DFT results

V_OH defect (one H inside an O vacancy) in a-Al-Sn-Zn-O with Al:Sn:Zn = 1:2:4, H attached to Zn (1.67 Å) and a second Zn (1.70 Å), 2.68 Å from the closest O, charge state q = 0 / r²SCAN (remark: a learned potential made the glass) / q_Bader(H): -0.43 e
alumina [R-3c], decohesion at a (01-12) layer of interstitial hydrogen atoms, corundum-type structure, 2.05 H per nm² or 1 per 2 primitive cells of the plane, neutral cell, cut between atomic planes 1.35 Å apart, with O outermost on both sides, with H on the relaxed surface after cleaving / r²SCAN / net Bader charge of hydrogen: 0.59 e / minimum H-O distance: 0.983 angstrom / vertical position of H with respect to the outermost host atom (positive outward): 0.63 angstrom / local magnetic moment on H: 0.01 Bohr magnetons
niobium diboride [P6/mmm], H bound to the Nb vacancy, hydrogen with 1 B in its first coordination shell / r²SCAN (remark: the real crystal is probably full of vacancies, unlike this ideal one) / net Bader charge of hydrogen: -0.34 e / QTAIM atomic basin volume of H: 4.0 Å³
an O vacancy holding one H in amorphous In-Ta oxide (In:Ta = 5:1), charge 0, with H bonded to In at 1.86 Å, Ta at 2.07 Å, and 2.48 Å from the nearest O / r²SCAN (remark: a learned potential made the glass) / q_Bader(H): -0.51 e
O vacancy with one H inside, in amorphous SnZnO (cation ratio Sn:Zn = 1:2), charge 0, H coordinated by Zn at 1.95 Å and Sn at 2.00 Å, nearest-neighbour O of H at 2.45 Å / r²SCAN (remark: a learned potential made the glass) / q_Bader(H): -0.49 e
an O vacancy holding one H in amorphous SnO2, charge 0, with H bonded to Sn at 1.80 Å, Sn at 1.94 Å, and 2.49 Å from the nearest O / r²SCAN (remark: a learned potential made the glass) / q_Bader(H): -0.40 e